Computed values

compound	space group	theory	computed least direct gap [eV]
PdK2S2	Immm, orthorhombic	r²SCAN+rVV10	1.85